First-principles data

Ge2NbSi6Ta2W (I4mm, no. 107) by SevenNet-0 (machine-learned potential) → highest zone-centre vibration of the computed cell 305.6 cm⁻¹, energy of mixing from TaWGeSi3 and TaNbGeSi3 in the P4mm structure 3.497 meV/atom
Ge4Mg2Se3Te3 (Cm, no. 8) by PET-OMAD-S (machine-learned potential) → highest zone-centre vibration of the computed cell 242.6 cm⁻¹
CdHgZn2Te2Se2 (P2) by vdW-DF3-opt1 → highest zone-centre vibration of the computed cell 192.7 cm⁻¹
FeIr5 (Cmmm), -1.2% uniaxial strain along [100] by PET-OMat-S (machine-learned potential) → highest zone-centre vibration of the computed cell 212.9 cm⁻¹, energy relative to the unstrained cell 2.071 meV/atom, uniaxial stress, positive in tension -3.968 GPa
Hg5Te6Zn (I222, no. 23) by PET-OMat-S (machine-learned potential) → highest zone-centre vibration of the computed cell 162.8 cm⁻¹
TaIrCoAl (R3m), -1% biaxial strain in the (110) plane by MACE-MPA-0 (machine-learned potential) → highest zone-centre vibration of the computed cell 301.3 cm⁻¹, energy relative to the unstrained cell 3.026 meV/atom, mean in-plane stress, positive in tension -3.522 GPa
Ruddlesden-Popper strontium orthotitanate by r2SCAN+D3(BJ)-ATM → highest zone-centre vibration of the computed cell 831.4 cm⁻¹
Ge2Si (Cm, no. 8) by DFT-r2SCAN → highest zone-centre vibration of the computed cell 409.7 cm⁻¹
CsK3SSe (R3m, no. 160) by DFT-r2SCAN → highest zone-centre vibration of the computed cell 188.6 cm⁻¹, energy of mixing from Cs4SSe and K4SSe in the R-3m structure 22.48 meV/atom
LaO9Sc5 (Cm, no. 8) by DFT-HSE06 → highest zone-centre vibration of the computed cell 682.8 cm⁻¹
CoGaK2O4 (Pm, no. 6), with the lattice vectors of K2AuCoO4 by DFT-HSE06 → highest zone-centre vibration of the computed cell 656.3 cm⁻¹, largest spin moment on one atom 1.842 μB
CuAu-ordered CuInTe2 (P-4m2, no. 115) by DFT-PBEsol → highest zone-centre vibration of the computed cell 177.5 cm⁻¹
As2Ba2In2P2Sr (Cm, no. 8) by PBE0 → highest zone-centre vibration of the computed cell 302.8 cm⁻¹, energy of mixing from Ba2SrIn2As4 and Ba2SrIn2P4 in the C2/m structure 3.878 meV/atom
NbMnCoGa (F-43m) by DFT-r2SCAN → highest zone-centre vibration of the computed cell 289.5 cm⁻¹
Ba2CaO5Sr2 (Cm, no. 8) by DFT-PBEsol → highest zone-centre vibration of the computed cell 357.5 cm⁻¹
BrClIRb3 (Imm2, no. 44) by r2SCAN+D3(BJ)-ATM → highest zone-centre vibration of the computed cell 126.2 cm⁻¹, energy of mixing from Rb3ClBr2 and Rb3ClI2 in the Immm structure 5.703 meV/atom